Simulation summary

Crystal  Symmetry  System  Method  Remark  Result
m-HfO$_{2}$  -  copper interstitial defect, q = +1  r²SCAN  -  QTAIM charge of a single O atom 1.9 Å away from the defect centre -1.27 e; O Bader charge averaged over 2 atoms located 2.0 Å from the center of the defect -1.32 e; QTAIM charge of a single O atom 2.4 Å away from the defect centre -1.37 e; QTAIM charge of a single O atom 2.5 Å away from the defect centre -1.30 e; QTAIM charge of a single O atom 2.6 Å away from the defect centre -1.31 e; QTAIM charge of a single Hf atom 2.6 Å away from the defect centre 2.60 e
InGaZnO4  P2/m  vacancy of Ga next to a vacancy of O, Ga and Zn ordered in rows, charge -1, on the O site with 2 Ga at 1.88 to 2.15 Å and 2 Zn at 1.97 Å, atom: O with 1 Ga at 1.79 Å and 2 Zn at 1.88 to 2.02 Å, 2.2 Å from the defect  r²SCAN  -  O Bader charge q (ground state) -1.26 e; defect-induced change in the Bader charge on oxygen 0.04 e
α-cristobalite SiO2(101) with 4.9 F per nm²  -  surface O atom (bonded to 2 Si; 1.4 Å below the surface's top heavy atom; one of 4 alike)  r²SCAN on r²SCAN+rVV10 geometries  -  ground-state q$_{Bader}$(O) -1.60 e; q$_{Bader}$(O) with the core hole (hole charge included) -0.88 e
Mo(110) (clean surface)  -  O atom (bonded to C, and to Mo of the surface; accepting an H bond from O) of intact adsorbed acetylacetone (enol), coverage 0.89 × 10¹⁴ cm⁻²  r²SCAN on r²SCAN+rVV10 geometries  -  ground-state q$_{Bader}$(O) -1.16 e; q$_{Bader}$(O) with the core hole (hole charge included) -0.74 e; increase in the adsorbate's Bader electron population with the core hole (an overestimate of the charge transfer) 0.70
pristine TiN(100)  -  O atom (bonded to C) of intact adsorbed CO, coverage 0.86 × 10¹⁴ cm⁻²  r²SCAN on r²SCAN+rVV10 geometries  -  ground-state q$_{Bader}$(O) -1.15 e; q$_{Bader}$(O) with the core hole (hole charge included) -0.76 e; increase in the adsorbate's Bader electron population with the core hole (an overestimate of the charge transfer) 1.08
amorphous Al$_{2}$O$_{3}$ surface at a coverage of 7.2 OH per nm²  -  surface O atom (bonded to H and Al, and to Sn of the adsorbate; 0.2 Å below the adsorbate-free surface's top heavy atom) beside intact adsorbed SnCl4, coverage 0.90 × 10¹⁴ cm⁻²  r²SCAN on r²SCAN+rVV10 geometries  one small patch, and a learned potential made the glass; the surface is metastable, as it has a lower form  ground-state q$_{Bader}$(O) -1.41 e; q$_{Bader}$(O) with the core hole (hole charge included) -0.89 e
gaseous triethoxyphosphine (P(OEt)3)  -  O atom (bonded to C and P; one of 3 alike), gas phase, single molecule  r²SCAN on r²SCAN+rVV10 geometries  -  ground-state q$_{Bader}$(O) -1.34 e; q$_{Bader}$(O) with the core hole (hole charge included) -0.78 e
adsorbate-free (111) surface of CoSi$_{2}$ with Si/Co/Si as its top three atomic layers  -  O atom (bonded to C, and to Si of the surface; accepting an H bond from O) of intact adsorbed hexafluoroacetylacetone (enol), coverage 0.91 × 10¹⁴ cm⁻²  r²SCAN on r²SCAN+rVV10 geometries  -  ground-state q$_{Bader}$(O) -1.33 e; q$_{Bader}$(O) with the core hole (hole charge included) -0.81 e; increase in the adsorbate's Bader electron population with the core hole (an overestimate of the charge transfer) 0.58